r2SCAN+rVV10 predicts that 1T-hafnium diselenide has a shear modulus of elasticity of 25 GPa and a modulus of elasticity of 61 GPa.